Computed values

Mg2Zn2Sn3HgTe8 [C2, no. 5] / DFT (PBEsol) (remark: doubtful: the cell and its end members may not have kept one structure) / mixing enthalpy with respect to I-42m MgZnHg2Te4 and I-42m MgZnSn2Te4: 9.654 meV/atom
MgZnSnHgTe4 [C2, no. 5] / DFT (PBEsol) / mixing enthalpy with respect to I-42m MgZnHg2Te4 and I-42m MgZnSn2Te4: 11.52 meV/atom